Calculated properties

According to r2SCAN+SOC, tetragonal Fe2Co3 (I4/mmm, tetragonal) has a magneto-crystalline anisotropy energy E_MCA of -0.014 meV per magnetic atom.
According to r2SCAN+SOC, MnSbSe2Cl (C2/m) has a magneto-crystalline anisotropy energy E_MCA of 0.0080 meV per magnetic atom.
According to r2SCAN+SOC, MnFeZn6 (P4/mmm) has a magneto-crystalline anisotropy energy E_MCA of -0.18 meV per magnetic atom.
According to r2SCAN+SOC, tetragonal Zr4FeZn3 (P4/mmm, tetragonal) has a magneto-crystalline anisotropy energy E_MCA of 0.11 meV per magnetic atom.
According to r2SCAN+SOC, trigonal Ni2RhIr2 (P-3m1, trigonal) has a magneto-crystalline anisotropy energy E_MCA of 1.6 meV per magnetic atom.
At the r2SCAN+SOC level, NaCrCl4 (C2/c) shows a magneto-crystalline anisotropy energy E_MCA of 0.011 meV per magnetic atom.
According to r2SCAN+SOC, Fe4Pd15Cu (P4/mmm) has a magneto-crystalline anisotropy energy E_MCA of -0.11 meV per magnetic atom.
According to r2SCAN+SOC, tetragonal AgMn2InTe4 (I-42m, tetragonal) has a magneto-crystalline anisotropy energy E_MCA of -0.090 meV per magnetic atom.
According to r2SCAN+SOC, tetragonal VNiSb (P4/nmm, tetragonal) has a magneto-crystalline anisotropy energy E_MCA of -0.018 meV per magnetic atom.
According to r2SCAN+SOC, rhombohedral Cu2MgCr4S8 (R-3m, rhombohedral) has a magneto-crystalline anisotropy energy E_MCA of -0.021 meV per magnetic atom.
At the r2SCAN+SOC level, Y2VGa6 (P-3m1) shows a magneto-crystalline anisotropy energy E_MCA of 0.15 meV per magnetic atom.